{"formula": "ordered NaLiS0.5Se0.5", "sg": "P4mm, tetragonal", "xc": "AK13", "remark": "doubtful", "hole effective mass (harmonic mean over directions) [m0]": 1.200}
{"formula": "GaOsOCl4", "sg": "C2/m, monoclinic", "xc": "rVV10", "ΔEf [eV/atom]": -0.92}
{"formula": "Sr3BaSbBr5", "sg": "Imm2, orthorhombic", "case": "biaxial ε∥ = -1.6%, (010) plane", "xc": "r2SCAN", "wavenumber of the lowest-lying optical phonon at the Brillouin zone centre (negative if imaginary) [cm-1]": 38.41, "average ε∞": 3.915, "direction-averaged n(0)": 1.979}
{"formula": "SnAs2Te4", "sg": "R-3m, rhombohedral", "xc": "r2SCAN", "calculated E_gap [eV]": 0.26}